Calculated properties

optB88-vdW predicts that a substitutional Li impurity at the Mg site (13-fold site) in Mg$_{4}$CuIn (No. 15) (1 in 16) has a DOS within ~0.4 eV of E$_{F}$ of 0.360 states/eV per atom.